Calculated properties

Formula; Symmetry; Method; Lowest optical-branch frequency at the BZ center (negative for an imaginary mode) [cm^-1]
KYAl8; C2/m; PET-OMat-S (machine-learned potential); 72.00
Sc3Al2N5; C2/m; DFT-PBE; 88.99
ZrSnS4; P2/m; PBE+D3(BJ); 40.52
TaW6; Fmmm; SevenNet-0 (machine-learned potential); 24.78
W2MoN3; P-6m2; SevenNet-l3i5 (machine-learned potential); 58.84
BiSbSTe2; R3m; MACE-MPA-0+D3(BJ) (machine-learned potential); 50.67
SnSi2C3; Imm2; DFT-PBE; 191.7
PdNi; P-3m1; MACE-MPA-0 (machine-learned potential); 64.21